According to r2SCAN+rVV10, one Hf atom on a substrate-free GaS single layer with an isolated S vacancy in the uppermost S plane (adsorption site on approach from below) (remark: this method missed its lab check) has a Δz from the sheet mid-plane (positive upward) of -3.82 angstrom.
According to ωB97M(2)//PBE0-D3(BJ), the gas-phase reaction GaCl2(NHtBu) → GaCl2(NH2) + Me2C=CH2 (remark: not checked against measurements) has a single-step enthalpy barrier at 298 K of 294.0 kJ mol⁻¹.
According to ωB97M-V//r2SCAN+rVV10, the reaction Mo(CO)3(cht·H)* + H2 → MoH(CO)3(cht·H)* + H* (with that H on an atom that held the fragment) on amorphous SiO2 with 4.1 OH per nm², carrying the product of O-H* + Mo(cht)(CO)3 → O-Mo(CO)3(cht·H)* (1.45 nm² cell) (remark: not checked against measurements; a lower path may exist; one patch of a glass that a learned potential made; the reference surface relaxed to a lower form; the slab has a lower form) has a transition-state level, with the zero of energy at the separated reactants of 1.35 eV.
At the LDA level, (Si, Ti) co-doped monoclinic ZrO2 (P21/c) with 6.25% Si and 6.25% Ti on the cation sites (stress-free, Zr28Si2Ti2O64 SQS supercell, one configuration) (remark: the monoclinic phase is strongly distorted) shows a mean static relative permittivity at constant strain of 20.3, an ε_min^S (static, smallest principal value) of 17.3, a middle eigenvalue of the static dielectric tensor at fixed strain of 20.8 and a largest eigenvalue of the static dielectric tensor at fixed strain of 22.9.
At the PBEsol level, random vacancies on the Co sublattice of CoSi (P213) (Co-site fraction 12%, overall site fraction 6.2/100) shows a Fermi-level DOS per atom of 0.27 states/(eV atom).
At the PBEsol on HSE06 geometries level, a C substitutional adjacent to a Pt substitutional in diamond cubic Si (Fd-3m) (charge -1, spin 1/2, about Cs symmetry, nucleus: Pt with 1 C at 2.19 Å and 3 Si at 2.34 to 2.40 Å, part of the defect and with the most spin) shows an integrated spin magnetization in the atom's Voronoi volume of 0.139 electrons.
According to HSE06 on r2SCAN geometries, an H atom (neighbours In at 1.80 Å (which has 5 O), In at 1.83 Å (5 O); nearest O at 2.60 and 2.64 Å) at interstitial H (charge -1; as H on metal; nearest metals In at 1.8 Å, In at 1.8 Å, In at 3.2 Å, In at 3.3 Å and In at 3.5 Å) in amorphous In-Ga-Zn-O (In:Ga:Zn = 10:1:1) (remark: such values missed their lab check, which had only other elements; a learned potential made the glass; usually not the lowest form at this charge; includes a lasting rearrangement of the glass) has a ²H C_Q of 0.098 MHz and an electric field gradient asymmetry parameter of 0.04.
At the transition-state theory on rev-vdW-DF2//r2SCAN+rVV10 level, bis(tert-butylimido)bis(dimethylamido)molybdenum adsorbed on a full inhibitor layer of (dimethylamino)trimethylsilane (bound by SiMe3(NMe2) → SiC5H14N* + ½ H2; 2.0 per nm²), less one molecule per cell, on bare Mo(110) slab (A = 1.54 nm² per cell) (remark: not checked against measurements; with estimated vibrations) shows an Arrhenius desorption activation energy of the intact molecule at 250 °C of 2.88 eV, a common logarithm of k_des in s⁻¹ for the molecularly adsorbed species leaving intact at 150 °C of -11.0, a common logarithm of k_des in s⁻¹ for the molecularly adsorbed species leaving intact at 250 °C of -4.5 and a common logarithm of k_des in s⁻¹ for the molecularly adsorbed species leaving intact at 350 °C of 0.0.
According to rev-vdW-DF2//r2SCAN+rVV10, the reaction [C2H5O]* + Hf(NEtMe)4 → NEtMe* + [C2H5O]Hf(NEtMe)3 (Hf(NEtMe)4 = tetrakis(ethylmethylamido)hafnium) at a full inhibitor layer of ethanol (bound by EtOH → C2H5O* + ½ H2; 5.7 per nm²) on bare Ru(0001) slab (A = 1.57 nm² per cell) (remark: not checked against measurements; an unconfirmed saddle) has a transition-state level, with the zero of energy at the separated reactants of 1.84 eV and an activation energy from the adsorbed state of 2.45 eV.
According to ωB97M-V//ωB97X-D3(BJ), gaseous AlMeCl2 (name: dichloro(methyl)aluminium) has a C 2p character of the vertically ionized orbital of 46 %, a Cl 3p character of the vertically ionized orbital of 43 % and an rms radius of the orbital vacated by ionization without geometry relaxation of 2.1 angstrom.
At the r2SCAN level, an In atom (bonded to 5 O; 2.51 Å from the defect) at interstitial H (charge +1; as a hydroxyl; nearest metals In at 2.4 Å, In at 2.5 Å, In at 2.6 Å, In at 2.8 Å and In at 3.3 Å) in amorphous In-Zn oxide (In:Zn = 5:1) (remark: such values missed their lab check, which had only other elements; a learned potential made the glass) shows a C_Q (e²qQ/h) of ¹¹⁵In of 137 MHz and an electric field gradient asymmetry parameter of 0.82.
At the r2SCAN level, Zr on Hf's site next to interstitial H in monoclinic HfO2 (P21/c) (charge +1, C1 symmetry, atom: the defect's H, with 1 O and 1 Hf as neighbours) shows a maximum eigenvalue of the atom's 3×3 on-site Hessian block (all other atoms frozen) of 42.6 eV/Å², an intermediate principal value of the onsite force-constant tensor Φii (all other atoms clamped) of 3.12 eV/Å², a self-force constant along the softest principal axis with the rest of the lattice frozen of 2.02 eV/Å² and a harmonic zero-point energy difference (H minus D) of 89 meV.
At the LDA on r2SCAN+rVV10 geometries level, a free-standing (110) film of 10 cation layers cut from zinc blende (F-43m) AlN (4.4 × 4.4 × 4.4 Å cell setting, 2×2 lateral supercell, uptake of 5 H2O per 54 Å² of each surface) (remark: the same calculation in r2SCAN+rVV10 missed its lab check) shows a specific surface energy (mean of both faces, relative to the crystal and free H2O at 0 K) of -1.84 J m⁻² and a reaction energy per H2O taken up by the bare film (negative if exothermic) of -2.978 eV.
According to PBEsol, interstitial Os in OsSi (Pm-3m) (remark: not checked against measurements) has a defect formation energy (effective), E_f^eff, for the on-stoichiometry crystal at 300 °C of 8.60 eV.
At the PBEsol level, Ni segregant at the Σ11 (113)[1-10] STGB in fcc Cu (areal solute density 1/0.85 nm⁻²) (remark: the same calculation in r2SCAN missed its lab check) shows an impurity segregation energy from substitutional solution in bulk copper, energetically most favourable site (negative if bound) of 0.02 eV.
According to ωB97M-V/SMD//B3LYP-D4 with no outer waters, aqueous [TiF2(H2O)4]⁺ (octahedral, doublet) has an E_HOMO of -8.873 eV, an E_LUMO (possibly a diffuse state) of 0.422 eV, a solvation free energy (continuum model) of -380.1 kJ mol⁻¹ and a magnitude of the dipole moment with the center of mass as origin of 1.86 D.
At the PBEsol level, the non-close-packed step running along [11-2] on the (111) surface of Al (Fm-3m) (vicinal (354), 11.4 Å terraces, step height 1 ML, no reconstruction, Al site with CN = 8 for r_cut = 3.41 Å) shows an outward displacement from the bulk position normal to the vicinal surface of -0.03 angstrom and an average bond length change relative to bulk of -0.5 %.
At the PBE0-D3(BJ)/SMD//B3LYP-D4 level, H3PO4 attack on a Ge(OH)3-OSiH3 cluster representing oxidized SiGe with Ge–O bond rupture in aqueous medium (explicit solvation by 3 further H2O, 1 mol dm⁻³ etchant, by an associative mechanism) (remark: this method missed its lab check) shows a Gibbs free energy of the reactant complex relative to the separated reactants at 25 °C of 10.5 kJ mol⁻¹, a Gibbs free energy change at 25 °C from the separated reactants to transition state 1 (Ge-O bond-forming step) of 28.1 kJ mol⁻¹, a ΔG for forming the first intermediate, an adduct, from the separate reactants at 25 °C of 14.2 kJ mol⁻¹, a Gibbs free energy change from the isolated reactants to the second transition state (hydrogen transfer) at 25 °C of 33.8 kJ mol⁻¹, a Gibbs energy ΔG of the 2nd intermediate (addition complex) relative to the infinitely separated reactants at 25 °C of 35.4 kJ mol⁻¹ and a ΔG of the product complex vs. separated reactants (25 °C) of 15.8 kJ mol⁻¹.
According to HSE06, low-density a-InGaZnO4 (5.24 g/cm³) with interstitial F (fluoride site in the -1 state, F–cation distances 1.85 Å (Ga) and 2.17 Å (Zn), EF at the CB edge, ref. ½F2) (remark: a learned potential made the glass; not checked against measurements; one site in one model) has an E_f (q = -1) of -3.59 eV.
At the r2SCAN-D4//ωB97X-D3(BJ) level, the gas-phase dissociative electron attachment e⁻ + triaz → (CH3)2CHNNN + iPr⁻ (parent molecule: the neutral radical of the 1,3-diisopropyltriazenido ligand) (remark: not checked against measurements) shows a thermodynamic threshold (T = 0 K) of 0.96 eV.
At the HSE06 on r2SCAN geometries level, a Ga atom (bonded to 4 O; 3.27 Å from the defect) at interstitial H (charge -1; as H on metal; nearest metals Zn at 1.7 Å, Zn at 2.0 Å, Zn at 2.2 Å, Zn at 3.0 Å and Ga at 3.2 Å) in amorphous Ga-Zn-O with Ga:Zn = 1:5 (remark: such values missed their lab check; a learned potential made the glass; usually not the lowest form at this charge) shows a quadrupole interaction constant C_Q of the ⁷¹Ga nucleus of 16.8 MHz.
At the ωB97M-V//ωB97X-D3(BJ) level, the gas-phase dissociation Zr(SiMe3)Cl3⁻ → Zr(SiMe3)Cl2 + Cl⁻ (remark: not checked against measurements) shows a fragmentation energy at 0 K of 3.28 eV.
At the RPBE on rescaled r2SCAN geometries level, Cl interstitial migration in Rh (Fm-3m) (remark: not checked against measurements; the small cell strains the interstitial, raising its energy; the small cell strains the saddle, raising its energy) shows a 3D migration energy barrier Em without zero-point correction of 1.26 eV and a ZPE-corrected 3D migration barrier (ZPE from r2SCAN) of 1.24 eV.
At the LAK with a full core hole on r2SCAN geometries level, an O atom (neighbours Ga at 1.86 Å (which has 4 O), Zn at 1.97 Å (4 O), In at 2.04 Å (5 O); 3.13 Å from the defect) at an O vacancy (charge 0; the missing O was bonded to 1 In and 2 Ga; nearest metals Ga at 1.5 Å, Ga at 1.6 Å, In at 2.3 Å, Zn at 3.1 Å and Ga at 3.4 Å) in amorphous In-Ga-Zn-O (In:Ga:Zn = 1:1:2) (remark: such values missed their lab check; a learned potential made the glass) shows an O K-edge absorption onset shift relative to the same atom without the defect of -0.65 eV and a change in oxygen K-edge X-ray absorption centroid energy from that of the same atom without the defect of 0.07 eV.